DFT results

| compound | symmetry | functional | result |
|---|---|---|---|
| Ag15In4Sn | P4/mmm | r2SCAN | number of electrons in occupied 4d states per Ag atom 9.8; barycentre of the filled part of the Ag 4d band referenced to the Fermi energy -5.09 eV; number of electrons in occupied 5s states per In atom 1.4; barycentre of the filled part of the In 5s band referenced to the Fermi energy -5.97 eV; number of electrons in occupied 5p states per In atom 2.6; barycentre of the filled part of the In 5p band referenced to the Fermi energy -3.36 eV |
| Cs2CeTm2S6 | C2/m | r²SCAN+rVV10 | number of electrons in occupied 3p states per S atom 4.8; S 3p-band center vs. VBM (occupied states) -1.24 eV |
| Cs2TiO(P2O7) | P212121 | r2SCAN | number of electrons in occupied 2p states per O atom 5.0; O 2p-band center vs. VBM (occupied states) -2.41 eV |
| Ti4ZnSbN2 | P-6m2 | r2SCAN | number of electrons in occupied 3d states per Ti atom 2.8; barycentre of the filled part of the Ti 3d band referenced to the Fermi energy -2.54 eV; number of electrons in occupied 3d states per Zn atom 9.9; barycentre of the filled part of the Zn 3d band referenced to the Fermi energy -6.95 eV; number of electrons in occupied 5s states per Sb atom 1.6; barycentre of the filled part of the Sb 5s band referenced to the Fermi energy -10.54 eV |